Calculated properties

DFT (PBEsol) gives polar Pca2₁ orthorhombic ZrO2 ((101) growth plane, -3% biaxial strain) (remark: not checked against measurements) a one third of the trace of the static dielectric tensor at fixed strain of 24.9, an ε_⊥ (static, normal to the film plane, fixed strain) of 26.7, a ⟨ε_∞⟩ of 5.54, a clamped static relative permittivity along a (long axis) of 21.9, a static dielectric constant along b at fixed strain of 24.9 and a static dielectric constant parallel to the polarization axis c at constant strain of 27.9.

CCSD(T)//PBE0-D3(BJ) gives the gas-phase reaction TiCl3(OEt) → TiHCl3 + MeCHO (remark: not checked against measurements; the saddle lies below the separated products) a ΔH‡_298K for a single step of 231.5 kJ/mol.

transition-state theory on r2SCAN+rVV10 predicts that the reaction C6H6N* + H2O → aniline + OH* at a full inhibitor layer of aniline (bound by aniline + OH* → C6H6N* + H2O; 2.7 per nm²) on OH-terminated amorphous TiO2 (4.1 OH nm⁻²) (1.46 nm² surface unit cell, gas-phase pressure of 10 Pa) (remark: this method missed its lab check on layers' densities and losses; a lower path may exist; one patch of a glass that a learned potential made) has a log10(net TOF / s⁻¹) at 150 °C, without competing reactions of 3.5, a log10(net TOF / s⁻¹) at 250 °C, without competing reactions of 3.0, a log10(net TOF / s⁻¹) at 350 °C, without competing reactions of 2.7 and a log10(net TOF / s⁻¹) at 450 °C, without competing reactions of 2.5.

r2SCAN meta-GGA gives a Ti_Ga center in zinc-blende gallium monoarsenide in F-43m, #216 (net charge +1 e) (remark: such values missed their lab check, which had only other elements; one k-point can split like atoms by about 0.3 eV) a Ga 2p core-electron binding energy shift ΔCEBE referenced to defect-free bulk (initial-state model, mean of 12 atoms at a distance of 4.0 Å from the defect centre) of 0.29 eV.